First-principles data

* LaInOSe2 (110) (Aem2, #39), 5.3 Å thick film: HSE06 hybrid DFT electron affinity χ 3.1 eV
* ScAsSe (Pnma), (001) surface, 13.6 Å film: HISS electron affinity χ 4.4 eV
* ordered Cd0.5Zn0.5S (110) (Pmn2_1, #31), 3.4 Å thick film: r2SCAN meta-GGA electron affinity χ 3.3 eV
* KNaPH (11-20) (P3m1, #156), 9.9 Å thick film: HISS electron affinity χ 1.9 eV
* K2CdSbH (010) (P2_1/m, #11), 7.2 Å thick film: r2SCAN meta-GGA electron affinity χ 2.0 eV
* cesium bismuth fluoride (CsBi2F7), (100)-oriented film, film thickness ~7 Å, plane indexed on the ordered lattice: HSE06 hybrid DFT electron affinity χ 2.3 eV
* hafnium nitride (Hf3N4) (R-3m, #166), (11-20) facet, 6.8 Å thick film: HSE06 hybrid DFT electron affinity χ 2.1 eV
* ordered ZrS0.5Se1.5 (Pmn2_1, #31), two-dimensional (2D) nanosheet, 4L: rVV10 (remark: doubtful) electron affinity χ 5.3 eV
* AlSCl, neutral S-site vacancy in a sheet, 36 atoms/cell: DFT-LDA (remark: doubtful) electron affinity χ 5.1 eV
* tantalum iridium oxide (TaIrO4) (C2/m, #12), (001) facet, 12.7 Å thick film: OFR2 electron affinity χ 3.9 eV
* K2Cd3SnP4 (Cm), (010) surface, 4.3 Å film: HSE06 hybrid DFT electron affinity χ 2.2 eV
* potassium iridium sulfide (KIrS2), (11-20)-oriented film, around 11 Å in thickness, indices relative to the ordered structure's axes, outermost K exchanged for Ag: DFT (PBEsol) electron affinity χ 4.6 eV
* ordered InP0.75As0.25 (11-20) (P3m1, #156), 8.4 Å thick film: r2SCAN+D3(BJ)-ATM electron affinity χ 3.8 eV
* intermetallic LiCaBi (100) (Pnma, #62), 11.5 Å thick film: HSE12s electron affinity χ 2.8 eV
* alpha-CuAlBr4 (101), 10.0 Å thick film: HSE06 hybrid DFT electron affinity χ 2.8 eV
* ordered MgS0.5Se0.5 (010) (Pmmn, #59), 5.3 Å thick film: SCAN electron affinity χ 2.5 eV
* GeTe2 (110) (I-42d, #122), 10.3 Å thick film: HSE06 hybrid DFT electron affinity χ 4.6 eV
* Sr2GaSbP (010) (P2_1/m, #11), 4.4 Å thick film: DFT (PBEsol) electron affinity χ 3.4 eV
* Cs2MoOF5 (100) (I4mm, #107), 9.7 Å thick film: HSEsol electron affinity χ 2.8 eV
* barium strontium sulfide (Ba2SrS3), (100)-oriented film, parent-cubic {110} orientation, thickness of about 11 Å, with replacement of the outermost barium by lead: r2SCAN meta-GGA electron affinity χ 3.5 eV
* GeI2 (P6_3mc, #186), two-dimensional (2D) nanosheet, 4L: HSEsol electron affinity χ 3.7 eV
* ordered Hg0.75Zn0.25S (010) (Cm, #8), 10.1 Å thick film: SCAN+rVV10 electron affinity χ 4.8 eV
* CuPt-ordered GaP0.5As0.5 (11-20) (R3m, #160), 3.9 Å thick film: HSEsol electron affinity χ 3.5 eV
* PbSnS2 (P21/c), sheet, 1 layer: rVV10 electron affinity χ 3.1 eV